[HSE06 ΔSCF on r²SCAN+rVV10 geometries] fluorinated wurtzite ZnO(10-10) (F coverage 11.9 nm⁻²), surface Zn atom (bonded to 2 F and O, and to Cl of the adsorbate; 1.3 Å below the adsorbate-free surface's top heavy atom) beside reacted HCl (split into Cl (on Zn) and H (on O)), at a coverage of 0.75/nm² (remark: its lab check passed, but had no case like this; the surface is metastable, as it has a lower form; its calibration, in a metal, may not carry over; other products may be lower): core-level Zn 2p3/2 binding energy (from the vacuum level of the adsorbate-free surface, calibrated to one measured line) = 1029.11 eV